Simulation summary

monoclinic potassium chromium sulfide (KCr₅S₈) (C2/m) / r2SCAN / effective mass of holes in a direction inclined at 14° to [101̄] 0.69 m_e / b-axis hole mass m_h,b 2.2 m_e
tetragonal LaTeCl (P4/nmm) / r2SCAN+rVV10 / centroid of the occupied Te 5p PDOS (E_VBM = 0) -1.64 eV / Cl 3p orbital occupancy per atom 5.3 / centroid of the occupied Cl 3p PDOS (E_VBM = 0) -4.41 eV
GdScO3 (P63/mmc) / r2SCAN / electric field gradient V_zz at Gd 24.8 ×10²¹ V/m² / η_Q(Gd) 0.00 / magnitude of the Gd quadrupole coupling constant 762 MHz / highest Gd NQR frequency 381 MHz / electric field gradient V_zz at Sc -6.78 ×10²¹ V/m² / η_Q(Sc) 0.00
triclinic OsCl₄F₂ (P1̄) / r2SCAN+rVV10 / μ_0M_s 0.17 T / spin polarisation P(E_F) 100 %